## amorphous HfOF2, reaction HfH2* + F* + H2(g) → HfH3* + HF(g) at a top Hf atom (originally bonded to 6 F), 1.39 nm² cell
HSE06-D3(BJ)//r2SCAN+rVV10 results
remark: not checked against measurements; one site of one small amorphous model
reaction energy of the ligand uptake step: 1.26 eV

## α-AlF3(01-12) (CN = 5 site), reaction Al* + DME(g) → Al(DME)* (DME = 1,2-dimethoxyethane) at a top Al atom (originally bonded to 5 F), simulation cell with a 1.92 nm² cross-section parallel to the surface
RPBE//r2SCAN+rVV10 results
remark: not checked against measurements
reaction energy of the ligand uptake step: -0.50 eV